Computed values

SnGe3 [P3m1]; DFT (LDA); formation energy: 0.1 eV per atom
GeSiO4 [Pmn21]; CHGNet 0.3.0 (machine-learned potential) (remark: without LO-TO splitting); highest zone-center phonon: 872 cm⁻¹
Ge4N4OS [Cm], uniaxially strained by +1% along [010]; DFT (LDA); volume: 14 Å³ per atom
AlB2P3 [P3m1], uniaxially strained by +1% along [0001]; DFT-PBE (remark: doubtful: the gap is so narrow that the bands may be crossed or inverted); theoretical smallest direct gap: 1.410 eV